DFT results

the Ti3AlC (021) surface (space group Cmcm, orthorhombic) (outermost layer half a layer of Ti, subsurface Ti and, on the other side, outermost layer Al, subsurface half a layer of Ti and C) was studied in DFT-r2SCAN, where its mean specific surface energy equals 2.41 J m⁻² and its mean tensile surface stress τ (in-plane average) equals 1.3 N/m. the Zr6InSn (10-11) surface (space group P-6m2, hexagonal) (outermost layer 2 Zr, subsurface 2 Zr and ZrSn and, on the other side, outermost layer ZrIn, subsurface ZrSn) was studied in DFT-r2SCAN, where its mean specific surface energy equals 1.80 J m⁻² and its mean tensile surface stress τ (in-plane average) equals 1.9 N/m. Within DFT-r2SCAN, the Li3PrSb2 (01-11) surface (space group P-3m1, trigonal) (outermost layer Li, subsurface Li and Sb and, on the other side, outermost layer Li, subsurface Sb) is found to have a mean specific surface energy of 0.60 J m⁻² and a mean tensile surface stress τ (in-plane average) of 0.4 N/m. the Cd2OS (30-1) surface (space group Cm, monoclinic) (outermost layer Cd, subsurface CdO2S2 and, on the other side, outermost layer 2 Cd, subsurface CdO2S2) was studied in DFT-r2SCAN, where its mean specific surface energy equals 0.64 J m⁻², its occupied surface-state level above the bulk VBM equals 0.24 eV and its mean tensile surface stress τ (in-plane average) equals 0.0 N/m.